Formula & Symmetry & Method & Remark & Result & measured \\
\hline
hexagonal Mo$_{2}$N(0001) slab & P6$_{3}$/mmc & r2SCAN & - & surface energy per unit area 2.4 J/m^2 & - \\
tetragonal Na$_{2}$ZnP$_{2}$O$_{7}$ & P4$_{2}$/mnm & HSE06 & - & calculated E$_{g}$ 6.1 eV & - \\
tetragonal Sr$_{4}$Al$_{5}$SiAsO$_{12}$ & I$\bar{4}$ & r2SCAN & - & atomic volume 17 A^3/atom & - \\
hexagonal Hf$_{2}$S & P6$_{3}$/mmc & r²SCAN+rVV10 & - & bulk modulus B 143 GPa & - \\
orthorhombic YIrSi & Pnma & r2SCAN & - & calculated E$_{g}$ 0.0 eV & band gap 0 eV (a metal, no gap) \\
hexagonal AcFe$_{9}$Si$_{4}$ & P6$_{3}$/mmc & r2SCAN & - & calculated density 7.30 g/cm³; formation energy with respect to competing phases 12 meV per atom; cohesive energy of the solid 4.85 eV/atom; DOS(E$_{F}$) 0.70 per eV per atom & - \\
ZnThN2 & R-3m & r²SCAN+rVV10 & - & calculated density 9.27 g/cm³; formation energy with respect to competing phases 59 meV per atom; cohesive energy of the solid 5.49 eV/atom & - \\
orthorhombic Sr$_{2}$VO$_{4}$Cl & Pbcm & r2SCAN & - & calculated E$_{g}$ 4.2 eV & - \\
trigonal LiTm$_{2}$PS$_{2}$ & P$\bar{3}$m1 & r2SCAN & - & shear modulus 40 GPa; elastic modulus (E) 100 GPa & - \\
tetragonal TaVO$_{5}$(001) slab & P4/n & PET-MAD, on structures that it relaxed and DFT didn't & on (001), O next to V, H to O and Ta & MLIP activation barrier E$_{a}$ for H$_{2}$O dissociation from the gas phase at MLIP-optimized geometries 0.66 eV; H$_{2}$O dissociation barrier from the adsorbed state, with energies and relaxed structures from a machine-learned interatomic potential 1.44 eV; H$_{2}$O dissociation TS energy from a machine-learning potential on structures it optimized 0.66 eV & - \\
orthorhombic CdThSe$_{3}$ & Cmcm & r²SCAN+rVV10 & - & atomic volume 26 A^3/atom & - \\
trigonal Sr$_{2}$CaF$_{6}$ & P3$_{1}$12 & r²SCAN+rVV10 & - & net spin moment 0.0 Bohr magnetons per atom & - \\